niobium, slab cut parallel to the (111) plane, ≈8-Å-thick layer / GGA-PBE / electron work function: 3.78 eV
Ti3MoAl8 (Imm2) / r²SCAN / D(E) averaged from about 0.4 eV below to about 0.4 eV above EF: 0.515 states/eV per atom
CuAgO (Cmme) / GGA-PBE / crystallographic density Dx: 6.549 g/cm3 / mean nearest-neighbour (NN) spacing: 1.939 Å / lattice parameter a: 6.065 Å / unit cell dimension b: 7.428 Å / unit-cell edge length c: 4.219 Å / avg. distance from Cu to its 2 NNs: 1.835 Å
SrPd3O4 (Pm-3n), neutral Sr-on-Pd antisite, 32-atom cell, from the pure elements / r²SCAN / formation energy E_f: -2.92 eV
MgSn3O4 (Pmm2), ultrathin sheet, 2L / r2SCAN+D3(BJ) (remark: doubtful) / ionization energy: 5.05 eV
PtPdSi2 (Pmn21), (100) surface, 5.3 Å film / GGA-PBEsol / electron work function: 4.78 eV
LaAgO2 (R-3m), (11-20) facet, slab thickness = 3.8 Å / PBE+D3 / EA: 1.99 eV
Li5TlIn (R3m), (11-20) facet, slab thickness = 9.1 Å / r²SCAN (remark: doubtful) / D(E) averaged from about 0.2 eV below to about 0.2 eV above EF: 0.320 states/eV per atom
NbZn3, slab cut parallel to the (111) plane, roughly 9 Å in thickness, outermost Zn sites occupied by Ir / LDA / electron work function: 5.16 eV
SnSiO4 (Cmmm), (010) surface, 6.5 Å film / GGA-PBE / theoretical band-gap energy: 1.58 eV
Ta2NbC3 (Immm), (010) facet, slab thickness = 9.0 Å / MS2 (remark: doubtful: it includes the strain energy of another functional's geometry) / surface energy per unit area: 1.78 J/m^2
In2GaAlO6 (P-6m2), neutral Al-on-In antisite defect (AlIn), 30-atom supercell / HSE06@PBE / theoretical maximum bandgap in the neighbourhood of the Fermi energy: 3.373 eV / theoretical HOMO-LUMO gap: 3.373 eV
zincblende zinc selenide, (110) facet, slab thickness = 8.0 Å / GGA-PBEsol / ionization energy: 5.70 eV; vs measured: ionisation energy 6.82 eV ((110) face, photothreshold)
AlIn2GaAs2Sb2 (Pmm2) / PET-MAD-S 1.6 (machine-learned potential) / incompressibility: 52 GPa
Y2TaNbO8 (C2), substitutional Zr impurity at the Y site (ZrY) (site 2 of 2), 1 in every 4 substituted / GGA-PBE / substitution energy: 2.02 eV
RuCuAl4 (R-3m), (11-20) facet, slab thickness = 4.1 Å / GGA-PBEsol / electron work function: 4.40 eV